Computed values

| Compound | Symmetry | Case | Method | Remark | Distance from the Ar atom to its nearest neighbour, Zn (charge +2) [Å] |
|---|---|---|---|---|---|
| Zn3MgSe4 | P-43m | Ar interstitial defect, ordered phase of the alloy | HSE06 | the guest may have taken a host atom's site | 2.81 |